When an O atom (bonded to 1 Ga and 2 Zn at 1.84 to 1.96 Å) in amorphous In-Ga-Zn oxide (In:Ga:Zn = 2:1:3) (defect-free, quenched sample 7) is calculated with r2SCAN (remark: such values missed their lab check; a learned potential made the glass), the C_Q(¹⁷O) is 4.47 MHz and the η (EFG) is 0.64.
We ran r2SCAN+rVV10 on the band of the rock of CH3 bonded to N (mixed with the N-C stretch of CH2 bonded to C and N; N-C stretch of CH3 bonded to N; the 2nd highest in wavenumber of 3 such; 6 modes per cell) at the reacting site after the step Hf(NEtMe)4 → Hf(NEtMe)3* + NEtMe* on bare β-Si3N4(0001) (1.5 nm² cell) (remark: such values missed their lab check in r2SCAN+rVV10; the product may have lower forms) and found that its harmonic wave number of the lowest-energy mode in the band is 1132 cm^-1 and its harmonic wave number of the uppermost mode in the band is 1181 cm^-1.
We ran ωB97M-V/SMD//B3LYP-D4 on the aqueous Si(OH)F2-OSiH3 + H3PO4 reaction (Si–O cleavage, SiO2 cluster model) (1 further explicit water, etchant at 1 mol/L, associative path) (remark: this method missed its lab check) and found that its free energy of activation ΔG_act (25 °C, max. rise from reactants or any prior minimum) is 52.7 kJ mol⁻¹, its log10 of the Eyring rate constant per bond (s⁻¹) at 25 °C and 1 M etchant is 3.6 and its Eyring log(k2/M⁻¹ s⁻¹) per bond at 25 °C and infinite dilution is 3.6.
When the band of the O-H stretch of hydrogen-bonded OH bonded to Si (the lower in wavenumber of 2 such; one mode per cell) at the reacting site after the step O-H* + Hf(OiPr)4 → O-Hf(OiPr)3* + iPrOH on alpha-cristobalite SiO2 (101) surface carrying 4.9 × 10¹⁴ single silanols/cm² (1.6 nm² cell) is calculated with rev-vdW-DF2 (remark: not checked against measurements; the product may have lower forms), the infrared intensity I⊥ (per cell, field perpendicular to the surface plane) is 200 km/mol.